DFT-PBEsol predicts that AgAl4Au (Cccm) (fixed AuCuAl4 cell) has an electronic density of states near the Fermi level (within about 0.4 eV) of 0.326 states/eV per atom.
DFT-PBEsol gives In3Te4 (Fd-3m) an electronic density of states near the Fermi level (within about 0.4 eV) of 0.322 states/eV per atom, an isotropic shear modulus μ (Hill approximation) of 6.20 GPa, an E_Hill of 17.73 GPa, an elastic stiffness coefficient c11 of 44.18 GPa, an elastic stiffness coefficient c12 of 40.79 GPa and an elastic stiffness coefficient c44 of 13.60 GPa.
DFT-PBEsol gives Fe3Pd (P-3m1) an electronic density of states near the Fermi level (within about 0.4 eV) of 1.248 states/eV per atom, a spin polarization around the Fermi energy of -56.64 % and a highest spin magnetic moment among all atomic sites of 2.857 Bohr magnetons.
DFT-PBEsol predicts that MgP4Rh6 (P-6m2) ((0001) plane strained biaxially by +1%) has an electronic density of states near the Fermi level (within about 0.4 eV) of 0.442 states/eV per atom, an E(ε) − E(0) of 2.417 meV per atom and an average in-plane stress (tensile positive) of 2.885 GPa.
DFT (LDA) predicts that PtAs2 (platinum diarsenide) (P-3m1) (C2/m starting geometry) has an electronic density of states near the Fermi level (within about 0.4 eV) of 0.440 states/eV per atom.
DFT-PBE predicts that WMoRuO9 (P4mm) (+1% biaxial strain in the (110) plane) (remark: doubtful) has an electronic density of states near the Fermi level (within about 0.4 eV) of 0.311 states/eV per atom.
RPBE predicts that IrRh (P4/mmm) has an electronic density of states near the Fermi level (within about 0.4 eV) of 1.254 states/eV per atom and a total-energy difference E − E(ordered Pmmm) of 0.446 meV per atom.
DFT-PBEsol gives AsNb6P5 (Imm2) (ε = +2.4% along [010], all other strain components zero) an electronic density of states near the Fermi level (within about 0.4 eV) of 0.272 states/eV per atom, an E(ε) − E(0) of 8.853 meV per atom and a longitudinal stress in uniaxial tension (+) or compression (−) of 7.694 GPa.